Relaxed structures from a DFT study of these cases:
- the sublimation La2(OtBu)2(C5H5)4(s) → La2(OtBu)2(C5H5)4(g); molecular crystal, hypothetical packing copied from the Er analogue
- the sublimation 1/2 La2(OtBu)2(C5H5)4(s) → LaC14H19O(g); molecular crystal, hypothetical packing copied from the Er analogue
- gaseous La2(OtBu)2(C5H5)4 in the saturated vapor over solid La2(OtBu)2(C5H5)4; molecular crystal, hypothetical packing copied from the Er analogue
- gaseous LaC14H19O in the saturated vapor over solid La2(OtBu)2(C5H5)4; molecular crystal, hypothetical packing copied from the Er analogue
- gaseous LaC14H19O, the monomer of La2(OtBu)2(C5H5)4; hypothetical packing copied from the Er analogue

They can include metastable forms, forms that only their symmetry keeps from distorting, and reference structures, such as a clean host or a free molecule. Many lattices were held, and may come from another functional.

The crystal (LaC14H19O), relaxed in rev-vdW-DF2 with the lattice free:
{"group": "P2_1/c", "cell": {"a": 8.381, "b": 15.985, "c": 11.973, "beta": 123.39}, "sites": [["C", "4e", 0.0368, 0.1105, 0.7212], ["C", "4e", 0.0552, 0.1062, 0.6102], ["C", "4e", 0.0792, 0.6185, 0.2566], ["C", "4e", 0.1715, 0.1694, 0.8131], ["C", "4e", 0.1752, 0.6727, 0.4818], ["C", "4e", 0.1994, 0.1635, 0.6327], ["C", "4e", 0.248, 0.646, 0.3946], ["C", "4e", 0.2723, 0.2021, 0.7585], ["C", "4e", 0.2854, 0.0055, 0.1944], ["C", "4e", 0.3514, 0.7195, 0.3786], ["C", "4e", 0.3707, 0.0849, 0.2107], ["C", "4e", 0.4109, 0.5435, 0.8094], ["C", "4e", 0.4271, 0.5062, 0.1026], ["C", "4e", 0.4514, 0.5853, 0.1633], ["H", "4e", 0.004, 0.565, 0.2652], ["H", "4e", 0.0248, 0.1698, 0.2929], ["H", "4e", 0.0293, 0.5667, 0.9777], ["H", "4e", 0.0642, 0.5749, 0.7673], ["H", "4e", 0.0855, 0.7291, 0.4406], ["H", "4e", 0.0886, 0.6228, 0.4865], ["H", "4e", 0.1276, 0.6024, 0.1897], ["H", "4e", 0.1477, 0.5143, 0.6081], ["H", "4e", 0.1936, 0.1866, 0.9089], ["H", "4e", 0.2467, 0.1753, 0.5656], ["H", "4e", 0.2501, 0.7284, 0.8284], ["H", "4e", 0.2961, 0.687, 0.5846], ["H", "4e", 0.3078, 0.0128, 0.5039], ["H", "4e", 0.3086, 0.1365, 0.1397], ["H", "4e", 0.3518, 0.6377, 0.1189], ["H", "4e", 0.3819, 0.2495, 0.3034], ["H", "4e", 0.3864, 0.6073, 0.8285], ["H", "4e", 0.4075, 0.7012, 0.3179], ["H", "4e", 0.471, 0.7417, 0.4765], ["La", "4e", 0.3966, 0.032, 0.8209], ["O", "4e", 0.3778, 0.5754, 0.4566]]}

A free molecule (28 C, 38 H, 2 La and 2 O atoms), relaxed in rev-vdW-DF2:
70
pbc="F F F"
H 3.116 0.772 -3.543
H 1.408 0.264 -3.505
H 2.64 -0.682 -2.628
H 3.265 1.911 0.038
H 4.22 1.7 -1.454
H 3.723 0.273 -0.524
H 0.728 2.572 -2.658
H 2.428 3.076 -2.731
H 1.525 3.247 -1.201
H -3.116 -0.772 3.543
H -1.408 -0.264 3.505
H -2.64 0.682 2.628
H -3.265 -1.911 -0.038
H -4.22 -1.7 1.454
H -3.723 -0.273 0.524
H -0.728 -2.572 2.658
H -2.428 -3.076 2.731
H -1.525 -3.247 1.201
H -0.679 1.302 -4.353
H -3.14 2.129 -3.638
H -0.352 -1.228 -3.439
H -4.343 0.121 -2.294
H -2.612 -1.96 -2.195
H -3.885 3.265 -1.366
H -3.879 2.198 1.106
H -1.446 4.324 -1.83
H -1.421 2.589 2.176
H 0.065 3.916 0.381
H 3.885 -3.265 1.366
H 3.879 -2.198 -1.106
H 1.446 -4.324 1.83
H 1.421 -2.589 -2.176
H -0.065 -3.916 -0.381
H 0.679 -1.302 4.353
H 3.14 -2.129 3.638
H 0.352 1.228 3.439
H 4.343 -0.121 2.294
H 2.612 1.96 2.195
O 1.067 0.613 -0.837
O -1.067 -0.613 0.837
C 2.329 0.334 -2.91
C 3.401 1.278 -0.851
C 1.671 2.606 -2.083
C -2.329 -0.334 2.91
C -3.401 -1.278 0.851
C -1.671 -2.606 2.083
C 2.105 1.198 -1.664
C -2.105 -1.198 1.664
C -1.402 0.728 -3.773
C -2.701 1.16 -3.406
C -1.232 -0.602 -3.302
C -3.33 0.106 -2.696
C -2.423 -0.986 -2.642
C -3.039 3.247 -0.682
C -3.031 2.677 0.615
C -1.755 3.799 -0.926
C -1.746 2.889 1.181
C -0.961 3.584 0.232
C 3.039 -3.247 0.682
C 3.031 -2.677 -0.615
C 1.755 -3.799 0.926
C 1.746 -2.889 -1.181
C 0.961 -3.584 -0.232
C 1.402 -0.728 3.773
C 2.701 -1.16 3.406
C 1.232 0.602 3.302
C 3.33 -0.106 2.696
C 2.423 0.986 2.642
La -1.312 1.007 -0.934
La 1.312 -1.007 0.934

A free molecule (28 C, 38 H, 2 La and 2 O atoms), relaxed in rev-vdW-DF2:
70
pbc="F F F"
H 3.203 0.816 -3.456
H 1.495 0.308 -3.467
H 2.705 -0.649 -2.572
H 3.265 1.911 0.14
H 4.255 1.718 -1.331
H 3.737 0.279 -0.431
H 2.495 3.109 -2.634
H 1.555 3.263 -1.126
H 0.794 2.606 -2.609
H -3.203 -0.816 3.456
H -1.495 -0.308 3.467
H -2.705 0.649 2.572
H -4.255 -1.718 1.331
H -3.737 -0.279 0.431
H -3.265 -1.911 -0.14
H -1.555 -3.263 1.126
H -0.794 -2.606 2.609
H -2.495 -3.109 2.634
H -0.58 1.355 -4.352
H -3.061 2.161 -3.684
H -0.259 -1.183 -3.459
H -4.283 0.131 -2.391
H -2.542 -1.942 -2.275
H -1.475 2.554 2.175
H 0.065 3.9 0.442
H -3.905 2.19 1.033
H -1.384 4.349 -1.803
H -3.839 3.294 -1.422
H -0.065 -3.9 -0.442
H 1.384 -4.349 1.803
H 1.475 -2.554 -2.175
H 3.839 -3.294 1.422
H 3.905 -2.19 -1.033
H 0.58 -1.355 4.352
H 3.061 -2.161 3.684
H 0.259 1.183 3.459
H 4.283 -0.131 2.391
H 2.542 1.942 2.275
O 1.088 0.624 -0.803
O -1.088 -0.624 0.803
C 2.4 0.37 -2.848
C 3.422 1.289 -0.752
C 1.722 2.632 -2.01
C -2.4 -0.37 2.848
C -3.422 -1.289 0.752
C -1.722 -2.632 2.01
C 2.146 1.219 -1.598
C -2.146 -1.219 1.598
C -1.312 0.77 -3.796
C -2.621 1.192 -3.454
C -1.146 -0.564 -3.336
C -3.261 0.126 -2.771
C -2.349 -0.961 -2.707
C -1.772 2.871 1.177
C -0.958 3.576 0.26
C -3.042 2.672 0.573
C -1.72 3.812 -0.916
C -3.012 3.262 -0.715
C 0.958 -3.576 -0.26
C 1.72 -3.812 0.916
C 1.772 -2.871 -1.177
C 3.012 -3.262 0.715
C 3.042 -2.672 -0.573
C 1.312 -0.77 3.796
C 2.621 -1.192 3.454
C 1.146 0.564 3.336
C 3.261 -0.126 2.771
C 2.349 0.961 2.707
La -1.288 1.018 -0.953
La 1.288 -1.018 0.953

A free molecule (28 C, 38 H, 2 La and 2 O atoms), relaxed in rev-vdW-DF2:
70
pbc="F F F"
H -0.323 3.98 -2.594
H -0.571 3.566 -0.877
H -1.551 2.772 -2.138
H 1.248 0.69 -3.548
H 0.649 2.246 -4.184
H -0.509 1.009 -3.645
H 1.938 3.067 -0.715
H 2.149 3.424 -2.434
H 2.661 1.836 -1.805
H 0.248 -3.917 2.746
H 0.633 -3.529 1.048
H 1.465 -2.67 2.373
H -1.54 -0.681 3.469
H -0.948 -2.2 4.197
H 0.21 -0.924 3.748
H -1.854 -3.135 0.638
H -2.212 -3.477 2.334
H -2.733 -1.923 1.637
H 0.815 4.404 0.983
H 2.419 3.59 2.987
H -1.551 3.109 1.227
H 1.049 1.813 4.488
H -1.413 1.539 3.401
H 3.94 1.434 3.185
H 3.08 -1.117 3.24
H 4.363 2.123 0.612
H 2.971 -2.014 0.686
H 3.776 -0.028 -0.929
H -3.787 -1.404 -3.367
H -3.011 1.17 -3.225
H -4.356 -2.249 -0.868
H -3.089 1.922 -0.623
H -3.942 -0.17 0.821
H -0.821 -4.433 -1.078
H -2.202 -3.522 -3.204
H 1.553 -3.133 -1.006
H -0.684 -1.676 -4.46
H 1.645 -1.454 -3.094
O 0.219 1 -1.057
O -0.264 -0.986 1.105
C -0.551 3.158 -1.897
C 0.474 1.461 -3.431
C 1.894 2.62 -1.726
C 0.507 -3.101 2.053
C -0.728 -1.423 3.448
C -1.927 -2.671 1.64
C 0.501 2.05 -2.017
C -0.593 -2.034 2.052
C 0.563 3.663 1.741
C 1.404 3.243 2.801
C -0.682 2.992 1.874
C 0.684 2.307 3.588
C -0.608 2.161 3.017
C 3.776 0.798 2.317
C 3.315 -0.542 2.344
C 3.993 1.16 0.964
C 3.266 -1.016 1.005
C 3.684 0.033 0.155
C -3.7 -0.814 -2.456
C -3.281 0.538 -2.379
C -3.993 -1.258 -1.143
C -3.332 0.937 -1.016
C -3.773 -0.17 -0.255
C -0.493 -3.655 -1.767
C -1.215 -3.185 -2.892
C 0.757 -2.981 -1.733
C -0.417 -2.214 -3.55
C 0.805 -2.096 -2.835
La 1.18 0.927 1.172
La -1.179 -0.944 -1.149

A free molecule (14 C, 19 H, 1 La and 1 O atoms), relaxed in rev-vdW-DF2:
35
pbc="F F F"
H -3.103 3.026 -0.898
H -2.083 2.57 0.497
H -3.245 1.396 -0.178
H -1.295 0.705 -3.317
H -2.626 1.893 -3.211
H -2.784 0.301 -2.416
H 0.021 3.152 -0.786
H -0.925 3.614 -2.23
H 0.353 2.371 -2.358
H -0.476 1.299 2.904
H 1.788 -0.097 3.398
H -2.441 -0.461 2.367
H 1.215 -2.723 3.161
H -1.402 -2.952 2.54
H 3.567 -1.657 1.322
H 2.273 -3.748 0.216
H 3.433 0.417 -0.406
H 1.337 -2.967 -2.198
H 2.043 -0.391 -2.573
O -0.762 0.61 -0.717
C -2.539 2.201 -0.434
C -2.079 1.111 -2.66
C -0.442 2.771 -1.71
C -1.453 1.668 -1.376
C -0.372 0.215 2.877
C 0.82 -0.519 3.128
C -1.406 -0.71 2.596
C 0.517 -1.9 3.013
C -0.855 -2.019 2.675
C 3.062 -1.66 0.357
C 2.38 -2.756 -0.222
C 2.985 -0.567 -0.549
C 1.883 -2.343 -1.49
C 2.267 -0.995 -1.695
La 0.34 -0.857 0.372

A free molecule (14 C, 19 H, 1 La and 1 O atoms), relaxed in rev-vdW-DF2:
35
pbc="F F F"
H 2.584 1.325 3.423
H 2.785 0.101 2.136
H 1.378 0.021 3.232
H -0.415 2.975 1.752
H 0.646 3.074 3.187
H -0.496 1.711 3.011
H 1.588 3.094 0.204
H 2.911 1.903 0.365
H 2.711 3.187 1.591
H 2.621 -1.88 -1.513
H 0.658 -2.488 -3.273
H 1.811 -2.65 0.939
H -1.361 -3.638 -1.903
H -0.644 -3.753 0.698
H -3.731 -1.481 -1.082
H -3.443 0.757 0.413
H -2.409 -1.106 -3.402
H -1.944 2.506 -0.985
H -1.317 1.363 -3.351
O 0.576 0.709 0.79
C 2.048 0.705 2.688
C 0.182 2.384 2.464
C 2.171 2.497 0.923
C 1.24 1.569 1.712
C 1.662 -2.338 -1.271
C 0.629 -2.656 -2.196
C 1.242 -2.752 0.016
C -0.428 -3.268 -1.479
C -0.056 -3.316 -0.11
C -3.161 -0.594 -1.358
C -3.012 0.584 -0.573
C -2.475 -0.395 -2.581
C -2.232 1.508 -1.311
C -1.89 0.899 -2.548
La -0.427 -0.555 -0.609

A free molecule (14 C, 19 H, 1 La and 1 O atoms), relaxed in rev-vdW-DF2:
35
pbc="F F F"
H 0.415 3.704 2.25
H -0.586 2.243 2.499
H -0.578 3.061 0.911
H 2.874 1.945 -0.069
H 2.515 3.522 0.691
H 1.45 2.885 -0.595
H 2.87 0.798 2.19
H 1.438 0.922 3.252
H 2.504 2.337 3.02
H -2.171 -1.015 2.614
H -2.211 -3.375 1.292
H -2.909 0.917 0.89
H -2.961 -2.891 -1.254
H -3.407 -0.242 -1.502
H -1.128 -1.389 -3.573
H 0.774 0.497 -3.199
H -0.278 -3.67 -2.411
H 2.79 -0.617 -1.801
H 2.151 -3.198 -1.327
O 0.658 0.713 0.721
C 0.045 2.781 1.774
C 2.065 2.607 0.276
C 2.057 1.463 2.52
C 1.203 1.885 1.319
C -2.422 -1.158 1.564
C -2.435 -2.397 0.865
C -2.815 -0.143 0.66
C -2.841 -2.146 -0.469
C -3.063 -0.751 -0.602
C -0.193 -1.521 -3.03
C 0.808 -0.529 -2.834
C 0.255 -2.72 -2.422
C 1.872 -1.117 -2.107
C 1.527 -2.468 -1.844
La -0.273 -0.933 -0.268
